Calculated properties

According to rev-vdW-DF2, the band of the antisymmetric C-H stretch of CH2 bonded to C and three Mo (one mode per cell) at the reacting site after the step ZnEt2 → ZnEt* + Et* on pristine Mo(110) (A_cell = 1.1 nm²) (remark: such values missed their lab check in r2SCAN+rVV10; the product may have lower forms) has a harmonic normal-mode frequency of 2596 cm⁻¹.
At the r2SCAN molecular dynamics level, one impact of a neutral 50 eV Ar atom on hydroxylated α-cristobalite SiO2(101) surface (4.9 ≡Si–OH per nm²) with HCl added at 4.9 per nm² (perpendicular incidence, aimed 0.1 Å off the highest Si atom, path 1.42 Å from Cl (2.3 Å above the top) and 0.07 Å from H (0.8 Å above the top), substrate at 0 K, depths from the host's highest atom, positive downward, negative above) (remark: one trajectory, not a mean) shows a ΔPE at 27.3 fs of 5.13 eV, a ΔPE at 33.3 fs of 12.70 eV, a ΔPE at 79.1 fs of 17.29 eV, a ΔPE at 199.3 fs of 17.23 eV, a ΔPE at 354.4 fs of 12.20 eV and a ΔPE at 501.3 fs of 9.69 eV.
According to GGA-PBEsol, ZrO2 in P2_1/c, monoclinic (baddeleyite, a < b < c, β = 99°, uniaxial tensile stress along [010]) has a true tensile stress at 1% strain of 2.50 GPa, a true tensile stress at 2.5% strain of 6.42 GPa, a true tensile stress at 5% strain of 13.1 GPa, a true tensile stress at 7.5% strain of 19.3 GPa, a true tensile stress at 8.8% strain of 21.9 GPa and a true tensile stress at 10% strain of 24.1 GPa.
According to optB88-vdW on rev-vdW-DF2 geometries, an ordered monolayer of the phosphonic acid C6H7O3P (R-PO(OH)2 → RPO3H* + H*, R = phenyl, H* on a surface anion) on bare RuO2(110) (remark: this kind of calculation missed its lab check; r2SCAN+rVV10's magnetism here may be an artefact; at one density or more, not every molecule is bonded to the surface; at one density or more, protons moved, so the layer isn't quite the equation's product; at one density or more, without spin, though the layer may be magnetic) has a grafting density σ with minimum energy per molecule (σ = 2.55, 3.4 or 5.1) of 2.55 molecules/nm².